First-principles data

crystal & symmetry & system & method & computed widest gap in the density of states around E$_{F}$ [eV] & computed energy of the lowest unoccupied state relative to the highest occupied state [eV] \\
\hline
SnGe$_{7}$Se$_{8}$ & Pm, No. 6 & v$_{Se}^{×}$ center (site 8 of 8), simulation box of 32 atoms & HSE06 & 0.687 & 0.687 \\